* Ni2Pt3Ag (P-3m1): r²SCAN average Bader volume of Ni 10.6 Å^3, average Bader volume of Pt 16.7 Å^3, average Bader volume of Ag 14.8 Å^3
* Tl3MnIn3Cl8 (R-3m): r²SCAN+U+rVV10 magnetic moment 0.33 μB/atom
* Hf3CoRh2 (P4/mmm): r²SCAN minimum Hf–Co interatomic distance 2.77 angstrom, minimum Hf–Rh interatomic distance 2.79 angstrom
* Ba2Fe2AlF11 (P32): r²SCAN+U minimum Al–F interatomic distance 1.74 angstrom, minimum Fe–F interatomic distance 1.95 angstrom, minimum Ba–F interatomic distance 2.61 angstrom